First-principles data

r2SCAN+rVV10 run on Br2Cl4PuTl2 [C2/m] finished: formation energy = -1.63 eV/atom
DFT (r2SCAN) run on Sb2Si2Ti5 [Cmce] finished: D(EF) = 0.63 per eV per atom
r2SCAN+rVV10 run on C14H14Br2N4Pb [P2/c] finished: mean atomic volume = 13.1 Å^3/atom
r2SCAN shifted to the HSE06 gap run on CsO4S2 [P21/c] finished: principal refractive index at 589 nm (axis inclined 19° to c) = 1.63, refractive index nb at 589 nm = 1.69, refractive index for 589 nm light polarised at an angle of 10° to the a-axis = 1.72
DFT (r2SCAN) run on Ag2Bi3LiS6 [C2/m] finished: splitting of the top two valence bands = 0.02 eV
r2SCAN+U run on MnF3 [P21/c] finished: Mn magnetic moment = 3.30 μ_B [observed: MnF3 (monoclinic, C2/c): ordered moment 4 μB (for Mn, 4.2 K)]
DFT (r2SCAN) run on Mn4InGeC2 [P-6m2] finished: Mn 3d PDOS at EF (states/eV/Mn atom) = 0.47, In 5s PDOS at EF (states/eV/In atom) = 0.028, In 5p PDOS at EF (states/eV/In atom) = 0.10, Ge 4s PDOS at EF (states/eV/Ge atom) = 0.008, Ge 4p PDOS at EF (states/eV/Ge atom) = 0.082, C 2p PDOS at EF (states/eV/C atom) = 0.056
DFT (r2SCAN) run on Ba3Ge16Rh4 [I4/mmm] finished: L* (CIELAB colour) = 78, a* (CIELAB colour) = 2, yellowness (b*) = -1, CIELAB chroma C* = 2
r2SCAN+U run on F8Fe2Hf [I-42m] finished: electron effective mass in the ab plane = 4.0 m₀, electron effective mass along c = 11 m₀
DFT (r2SCAN) run on IrNiTi2 [Fmmm] finished: reflectance (λ = 450 nm) = 52 %, reflectance (λ = 550 nm) = 46 %, reflectance (λ = 633 nm) = 46 %, reflectance (λ = 650 nm) = 47 %
DFT (r2SCAN) run on Ag3Au2Ca [C2/m] finished: mean atomic volume = 20.0 Å^3/atom
r2SCAN+rVV10 run on Sm2(Se2O5)2(SeO3) [P21/c] finished: nearest-neighbour Se–O distance = 1.65 angstrom, nearest-neighbour Sm–O distance = 2.32 angstrom
hybrid DFT (HSE06) run on N4Na5Re [Pmmn] finished: theoretical lowest direct bandgap = 3.14 eV, theoretical band gap in the presence of spin-orbit coupling = 3.14 eV, theoretical smallest direct gap including spin–orbit coupling (SOC) = 3.14 eV
DFT (r2SCAN) run on V5Ni4Pd [P4/mmm] finished: worst-axis ρ0λ = 11.7 ×10⁻¹⁶ Ω m²
r2SCAN+rVV10 run on C13H7CdNO5 [P-1] finished: hole effective mass mh* at 5° to the [1−11] axis = 5.1 m₀, hole effective mass mh* at 19° to the [111] axis = 22 m₀, hole effective mass mh* at 11° to the [10−1] axis = 42 m₀
DFT (r2SCAN) run on AlGa4Pd3Y2 [P-4m2] finished: ħω_p = 5.23 eV, rms band velocity at the Fermi level = 6.12 ×10⁵ m/s, figure of merit ρ0λ = 11.7 ×10⁻¹⁶ Ω m², min. plasma freq. = 3.22 eV, maximum plasma frequency = 5.98 eV, electrical resistivity times electron mean free path (ρ·λ) for transport along the best axis = 8.93 ×10⁻¹⁶ Ω m²
DFT (r2SCAN) run on Ga7InSn2 [Cmmm] finished: per-atom electron population of the occupied In(5s) states = 1.3, mean energy of the filled indium 5s states measured from the Fermi level = -4.25 eV, per-atom electron population of the occupied In(5p) states = 1.4, mean energy of the filled indium 5p states measured from the Fermi level = -4.26 eV, per-atom electron population of the occupied Ga(4s) states = 1.2, mean energy of the filled gallium 4s states measured from the Fermi level = -5.88 eV
hybrid DFT (HSE06) run on double perovskite Ca2LaO6Ru finished: theoretical VBM–CBM gap = 2.86 eV
DFT (r2SCAN) run on Co3Zn10 [Fmm2] finished: formation energy = -0.05 eV/atom
r2SCAN+rVV10 run on Ga2GeBr8 [C2/m] finished: mean atomic volume = 31.7 Å^3/atom
r2SCAN+rVV10 run on Cs2MnSe3 [Cmcm] finished: net magnetic moment μ = 0.50 μ_B/atom
DFT (r2SCAN) run on Cu10MgY [Pmmm] finished: small-sphere absorption in water over the 400–700 nm range = 23 μm²/μm³, small-sphere absorption in water over the 700–1350 nm range = 2.7 μm²/μm³
DFT (r2SCAN) run on Ti2PdPtCu2Ga2 [P-4m2] finished: mean Bader charge on titanium atoms = 1.47 e, mean Bader charge on palladium atoms = -1.16 e, mean Bader charge on platinum atoms = -1.59 e, mean Bader charge on copper atoms = -0.30 e, mean Bader charge on gallium atoms = 0.21 e
r2SCAN+rVV10 run on Sb2Sn2Te5 [P-3m1] finished: worst-axis ρ0λ = 523 ×10⁻¹⁶ Ω m²